Calculated properties

r²SCAN+rVV10 predicts that C14H18I2N2 (P21/c) has an average Bader volume of C of 10.2 Å^3, an average Bader volume of H of 6.3 Å^3, an average Bader volume of N of 10.8 Å^3 and an average Bader volume of I of 56.8 Å^3.
r²SCAN predicts that trigonal PtAgSn2 (P-3m1, trigonal) has a free-carrier plasma energy without interband screening of 6.38 eV, a smallest eigenvalue of the unscreened plasma frequency tensor of 5.10 eV, a lowest plasmon excitation energy of 12.94 eV, a quasi-static Q_LSPR (−ε_1/ε_2) at 633 nm of 0.79, an absorptance averaged over the solar spectrum in the opaque limit of 29 % and a VLT (10 nm film) of 25 %.
r²SCAN+rVV10 gives monoclinic Rb2SrUSe4 (P2/m, monoclinic) a magnetisation μ_0M of 0.089 T.
r²SCAN predicts that hexagonal DyAuSn (P63mc, hexagonal) has a bulk modulus K of 87 GPa.
r²SCAN gives orthorhombic GdCo2SiC (Cmcm, orthorhombic) a ρλ along the worst axis of 40.9 ×10⁻¹⁶ Ω m².
r²SCAN predicts that orthorhombic VCoNiPt (Pmmm, orthorhombic) has a vanadium 3d occupation number per atom of 3.9, an occupied V 3d band center relative to the Fermi level of -2.62 eV, a cobalt 3d occupation number per atom of 7.8, an occupied Co 3d band center relative to the Fermi level of -2.56 eV, a nickel 3d occupation number per atom of 8.8 and an occupied Ni 3d band center relative to the Fermi level of -2.34 eV.
r²SCAN+rVV10 gives monoclinic C6H11NO4 (C2, monoclinic) a bulk modulus K of 18 GPa.
r²SCAN+rVV10 predicts that C13H14ClN5 (P-1) has an average QTAIM charge of C of 0.36 e, an average QTAIM charge of H of 0.06 e, an average QTAIM charge of N of -1.04 e and an average QTAIM charge of Cl of -0.25 e.
r²SCAN+rVV10 gives GaTaOBr4 (C2) a magnitude of the Ta quadrupole coupling constant of 4941 MHz, a frequency of the uppermost Ta NQR line of 1059 MHz, a principal component of the electric field gradient at the oxygen site of -1.20 ×10²¹ V/m², an oxygen electric field gradient (EFG) asymmetry parameter of 0.07, a magnitude of the O quadrupole coupling constant of 0.745 MHz and a frequency of the uppermost O NQR line of 0.223 MHz.
r²SCAN predicts that KNa2CuH4 (I-4) has a minimum Cu–H interatomic distance of 1.65 Å, a minimum Na–H interatomic distance of 2.20 Å and a minimum K–H interatomic distance of 2.57 Å.
r²SCAN gives hexagonal LiNd3SiS7 (P63, hexagonal) an electron band mass of 0.85 mₑ.
r²SCAN gives Ba3Pd2Pt7 (R-3m) a cell volume per atom of 20.2 Å3/atom.